Crystal & Space group & Case & Theory & Result \\
\hline
ordered Mg0.5Zn0.5Se & P-4m2, No. 115 & start: r²SCAN & GW (G₀W₀@r2SCAN) & computed band gap 3.6 eV \\
Ba8Bi5Te & I-4, No. 82 & - & r2SCAN+rVV10 & bulk modulus 29 GPa \\
Ag3SbTe3 & R-3, No. 148 & neutral V(Te), μ_Te at the Te-rich limit & r2SCAN+rVV10 & formation energy 1.7 eV \\
ordered In0.5Ga0.5O & Ima2, No. 46 & - & r2SCAN & shear modulus 36 GPa; Young's modulus 91 GPa \\